Within ωB97X-D3(BJ), gaseous SbHF⁻ (singlet, anion of: fluorohydridoantimony) is found to have a harmonic wavenumber (mode 1 of 3 in ascending order) of 492 cm-1, a harmonic wavenumber (mode 2 of 3 in ascending order) of 635 cm-1 and a harmonic wavenumber (mode 3 of 3 in ascending order) of 1865 cm-1.